DFT results

| Formula | System | Theory | Remark | C_Q(¹⁷O) [MHz] |
|---|---|---|---|---|
| a-InGaZnO₄ (cooling rate 3 K/ps) | O atom (bonded to 1 Ga and 3 Zn at 1.88 to 2.13 Å), defect-free, quenched sample 1 | r²SCAN with semicore states | such values missed their lab check; a learned potential made the glass | 2.31 |